Computed values

Within DFT (r2SCAN), a C dangling bond back-bonded to three Si atoms near the interface of SiO2 on the polar (0001) and (000-1) faces of 4H-SiC (0.8 Å into the 4H-SiC from interface 2, the C face, (000-1), of 4H-SiC against SiO2, total charge 0, reaction: C-H + HF → C-F + H2) (remark: one path at one site in one model; only H's modes are counted, with one too many at the saddle; not checked against measurements) is found to have a ZPE correction to the forward barrier (H) of -0.175 eV, a zero-point energy correction to the forward activation energy, with deuterium of -0.124 eV, a ΔE_ZPE,rev (H) of 0.051 eV, a zero-point energy correction to the reverse barrier for deuterium of 0.036 eV, a zero-point vibrational energy (ZPVE) correction to the energy of reaction, with H of -0.225 eV and a ZPE correction to the reaction energy (D) of -0.159 eV.